Simulation summary

DFT (LDA) run on (010) Ba₃Cd₂Sb₄ surface in C2/m, 7.4 Å thin film (remark: doubtful: it includes the strain energy of another functional's geometry) finished: E_surf = 0.70 J/m²
DFT-PBE run on (101̄1) BaCd₂Sb₂ surface in P3̄m1, 7.5 Å thin film finished: E_surf = 0.25 J/m²
DFT-PBEsol run on (100) Ga₂Al₃Sb₅ surface in C2, 4.9 Å thin film finished: E_surf = 0.87 J/m²
MACE-MPA-0 (machine-learned potential) run on (010) RhPtO₄ surface in Cmmm, 9.7 Å thin film finished: E_surf = 0.71 J/m²
PET-OMat-S (machine-learned potential) run on (101̄0) wurtzite HgS surface in P6₃mc, 3.6 Å thin film finished: E_surf = 0.10 J/m²
DFT-r2SCAN run on (100) HfZrN surface in Pmn2₁, 6.6 Å thin film (remark: doubtful: it includes the strain energy of another functional's geometry) finished: E_surf = 2.42 J/m²
DFT-PBE run on BaLaBi in Imm2, (010) surface, 7.8 Å film finished: E_surf = 0.44 J/m²
DFT (LDA) run on (010) CoNiRu surface in Imm2, 3.5 Å thin film (remark: doubtful: it includes the strain energy of another functional's geometry) finished: E_surf = 3.50 J/m²
PET-MAD-S 1.6 (machine-learned potential) run on (112̄0) Hf₂Zr₂C₃N surface in R3̄m, 4.9 Å thin film finished: E_surf = 3.66 J/m²
DFT-PBE run on hcp Cu in P63/mmc, (10-10) surface, 10.9 Å film (remark: doubtful: it includes the strain energy of another functional's geometry) finished: E_surf = 1.75 J/m² [experiment: Cu (Fm-3m): mean surface energy = 1.7 J/m² (solid-vapor)]
PET-OMat-S (machine-learned potential) run on (110) Ti₂CuAl surface in Pmmm, 4.6 Å thin film (remark: doubtful: the cells may differ in a second way, such as a distortion that only some of them made, so their differences needn't come from the stated change) finished: E_surf = 1.62 J/m²
MACE-MPA-0 (machine-learned potential) run on (010) InGa₂AlP₄ surface in Cm, 9.9 Å thin film finished: E_surf = 0.68 J/m²